Formula	System	Theory	Remark	Interlayer relaxation between cation layers 1 and 2 relative to the bulk (numbered from the positive polar surface) [%]	Interlayer relaxation between cation layers 3 and 4 relative to the bulk (numbered from the positive polar surface) [%]	Interlayer relaxation between cation layers 4 and 5 relative to the bulk (numbered from the positive polar surface) [%]	Interlayer relaxation between cation layers 5 and 6 relative to the bulk (numbered from the positive polar surface) [%]
polar o-phase (Pca21) Hf₀.₅Zr₀.₅O₂ (001) film with 6 layers of metal ions and vacuum on both sides	polarization axis c, Hf/Zr/Hf/Zr plane sequence, bare slab, positive and negative faces refer to the as-cut polarization	r²SCAN+rVV10	this method missed its lab check; the film left that phase as it relaxed, and what it became depends on the search	4.3	3.5	4.3	4.3